DFT results

amorphous HfO2 with a surface fluorine density of 6.7 nm⁻², surface Hf atom (bonded to 5 F and O, and to Cl of the adsorbate; 1.8 Å below the adsorbate-free surface's top heavy atom) beside intact adsorbed ZrCl4, coverage 0.84 per nm²
functional: HSE06 ΔSCF on r2SCAN+rVV10 geometries
remark: its lab check passed, but had no case like this; one small patch, and a learned potential made the glass; the surface is metastable, as it has a lower form; its calibration, in a metal, may not carry over; a bond of the surface opens; less sure for a transition metal in a compound
EB(Hf 4f7/2) (adsorbate-free surface E_vac = 0, calibrated to one experimental line): 23.17 eV